DFT (r2SCAN) gives the H_N defect in wurtzite indium mononitride [#186] (in the q = +2 charge state) (remark: rough, as an atom is too loosely held to be harmonic) a spring constant along the H–In axis for each of the 3 nearest In atoms of -0.8 eV/Å² and a bond-stretching force constant k between H and its 4th closest In atom of -0.8 eV/Å².